At the RPBE//rev-vdW-DF2 level, SiH3SiH2 adsorbed on Mo(110) precovered with 2.3 acac per nm² (1.75 nm² cell, acac: acetylacetonate) (remark: the same calculation in rev-vdW-DF2 missed its lab check on clean surfaces; an adsorbed state may be short-lived; the layer has a lower arrangement that the search missed; the clean surface's cell may differ in width) shows a weakening of adsorption relative to the clean surface (positive if weaker) of 0.72 eV. According to optB88-vdW//rev-vdW-DF2, CHOH adsorbed on Ir(111) precovered with 1.9 (Cp) per nm² (1.61 nm² cell) (remark: the same calculation in rev-vdW-DF2 missed its lab check on clean surfaces; the layer has a lower arrangement that the search missed; the clean surface's cell may differ in width) has a weakening of adsorption relative to the clean surface (positive if weaker) of 0.14 eV. At the rev-vdW-DF2 level, HCHO adsorbate on Ru(0001) predosed with 1.3 hfac per square nanometre (1.59 nm² cell, hfac: hexafluoroacetylacetonate) (remark: this method missed its lab check on clean surfaces; the clean surface's cell may differ in width) shows a weakening of adsorption relative to the clean surface (positive if weaker) of -0.05 eV. According to rev-vdW-DF2, Rh(hfac)(CO)2 adsorbed on Rh(211) precovered with 1.1 hfac per nm² (1.78 nm² cell, hfac: hexafluoroacetylacetonate) (remark: this method missed its lab check on clean surfaces; it binds differently on the clean surface) has a weakening of adsorption relative to the clean surface (positive if weaker) of 0.55 eV. At the optB88-vdW//rev-vdW-DF2 level, ScBr₃ on Al/Sc-terminated Al₃Sc(111) with 5.2 preadsorbed C₂H₅ per nm² (1.16 nm² cell) (remark: the same calculation in rev-vdW-DF2 missed its lab check on clean surfaces; it binds differently on the clean surface) shows a weakening of adsorption relative to the clean surface (positive if weaker) of 1.78 eV.